First-principles data

Calculations on the first transition state in the aqueous cleavage of the Si-O bond of Si(OH)2-O in the ring Si(OH)2O(SiH2O)4 (a cluster model of SiO2) by water (helped by H3PO4) (3 further explicit waters, etchant at 1 mol/L, associative path; at this point: Si-O forms) with B3LYP-D4/C-PCM yield a length of the Si–O bond to the leaving group of 1.621 Å, a magnitude of the unstable-mode frequency of 142 1/cm, a Si-O distance (forming bond) of 2.350 Å and a forming bond–leaving group bond angle of 80 deg. Calculations on EtSH adsorbed on a free monolayer of MoS2 (not dissociated, surface concentration 0.72E14 cm-2) with r2SCAN+rVV10 (remark: not checked against measurements) yield a ΔE_ads (negative means binding) of -0.33 eV. With ωB97M-V/SMD//B3LYP-D4 with no outer waters, we obtain for aqueous [Ti(NO3)(OH)(H2O)4]²⁺ (pentagonal bipyramidal, singlet, ligand bound by 2 O; ligand, in any protonation state: nitrate) a HOMO energy level (E_HOMO) of -12.340 eV, a lowest unoccupied molecular orbital (LUMO) energy (state may be diffuse) of -1.111 eV, a continuum solvation free energy ΔG_solv of -979.4 kJ/mol and a dipole moment relative to the centre of mass of 18.66 D. Calculations on the Ti + As system (two neutral atoms in free space) (positive sign corresponds to δ+ on As, lowest electronic state obtained) with scalar-relativistic r2SCAN yield an electric dipole moment μ(r = 0.25 Å) of 0.02 D, an electric dipole moment μ(r = 0.3 Å) of -0.31 D, an electric dipole moment μ(r = 0.35 Å) of -1.14 D, an electric dipole moment μ(r = 0.4 Å) of -2.43 D, an electric dipole moment μ(r = 0.45 Å) of -4.03 D and an electric dipole moment μ(r = 0.5 Å) of -2.88 D. Calculations on S segregant at the coincidence interface between Rh(111) and β-Si3N4(0001) (Γ = 1/1.56 atoms/nm², 25:3 interface supercell, twisted by 30°, Si3N4 lattice strained 2% and 2%) with r2SCAN (remark: not checked against measurements; an idealized interface, with no sites tried inside the Si3N4) yield an E_seg,min (from a bulk Rh substitutional site, negative if bound) of -2.07 eV. With ωB97X-D3(BJ), we obtain for gaseous Rh(chd) (name: (1,3-cyclohexadiene)rhodium) a shortest central atom–ligand distance d(Rh–C) of 2.089 Å and a maximum Rh–C distance (central atom to ligand) of 2.209 Å. Calculations on a C atom (bonded to H, N and C, and to Cu of the surface; one of 2 alike) of intact adsorbed pyridine on pristine copper (100) substrate (adsorbed at a surface density of 0.99 × 10¹⁴ per cm²) with r2SCAN+rVV10 yield a length of the C–H bond of 1.09 Å, a length of the C–N bond of 1.37 Å, a d(C–C) of 1.41 Å, a distance from adsorbate C to the bonded surface Cu atom of 2.22 Å and a vertical distance above the highest heavy atom of the adsorbate-free surface of 2.1 Å. With HSE06 on r2SCAN geometries, we obtain for a Zn atom (bonded to 4 O at 1.88 to 2.09 Å) in amorphous phase of In-Ga-Zn-O with 1:2:1 cation stoichiometry (melt-quench model no. 2, without defects) (remark: such values missed their lab check; a learned potential made the glass) a ⁶⁷Zn C_Q of 24.1 MHz. With LAK on r2SCAN geometries, we obtain for Te-doped GaAs (F-43m, 6.25% of As sites substituted, 1.4×10²¹ cm⁻³) (neutral dopants arranged periodically, fixed undoped r2SCAN cell, without spin-orbit interaction) (remark: not checked against measurements) a no. of mobile electrons per dopant atom of 1. Calculations on NO adlayer on Si-terminated Mo5Si3(110) (A = 1.01 nm²) with harmonic free energies on optB88-vdW//rev-vdW-DF2 (remark: not checked against measurements; rough, and ignores reactions; a lower bound, as no denser layer was counted) yield an equilibrium θ under NO (10 Pa, 200 °C) of 10.9 per nm² and an equilibrium θ under NO (10 Pa, 300 °C) of 9.9 per nm². With harmonic transition-state theory on optB88-vdW//rev-vdW-DF2, we obtain for dissociation of adsorbed CH3CH2CH into adsorbed CH3CH2C and an adsorbed H atom on Si-terminated PtSi(011) (axes b < a < c) (remark: the same calculation in rev-vdW-DF2 missed its lab check on barriers) a decadic logarithm of the forward rate coefficient in s⁻¹ at 200 °C of -2.4, a decadic logarithm of the forward rate coefficient in s⁻¹ at 300 °C of 0.3 and a decadic logarithm of the forward rate coefficient in s⁻¹ at 400 °C of 2.2. Calculations on gaseous Ga(vinyl)3 (name: trivinylgallium) with ωB97M-V without VV10//ωB97X-D3(BJ) (remark: not checked against measurements) yield a mean static electronic polarizability volume α′ of 15.5 Å3.